| Compound | Symmetry | System | Theory | Remark | Result |
|---|---|---|---|---|---|
| Cs3RbTlBr5 | P1 | - | MACE-MPA-0 (machine-learned potential) | - | E_f -1.73 eV atom⁻¹ |
| V2RbCsN4 | F-43m, No. 216 | -1% uniaxial strain parallel to [110] | DD-RSH-CAM | - | theoretical E_gap 1.39 eV |
| ZnNbTi | Imm2, No. 44 | - | r2SCAN+SOC | doubtful: it includes the strain energy of another functional's geometry | E_f -0.08 eV atom⁻¹ |
| Cs3At2IBr3Cl3 | Cm, No. 8 | - | r2SCAN meta-GGA | - | ε(0) 8.2 |
| Au4NaCs3 | Pm-3m, No. 221 | - | DFT (PBEsol) | - | birefringence (ne − no) 0.000 |
| InAuCu2 | P4/mmm, No. 123 | - | DFT (PBEsol) | - | E_f -0.06 eV atom⁻¹ |
| Ga2Rb2SiGe | P-6m2, No. 187 | (0001) plane strained biaxially by +3%, remaining dimensions unchanged | DFT (PBEsol) | - | elastic strain energy 17.93 meV atom⁻¹; half-trace of the in-plane stress tensor (compression negative) 2.898 GPa |
| Ga2Sc2Y3N7 | R-3m, No. 166 | - | DFT (PBEsol) | doubtful | orientationally averaged electronic relative permittivity εr,∞ 10.57; directionally averaged lattice thermal conductivity κL at room temperature 4.196 W/mK; lattice thermal conductivity κ⊥ (normal to c) at room temperature 4.674 W/mK; lattice thermal conductivity in the c direction at room temperature 3.240 W/mK; mean phonon thermal conductivity κph at room temperature, excluding phonon-isotope scattering 4.201 W/mK; directionally averaged long-wavelength refractive index 3.251 |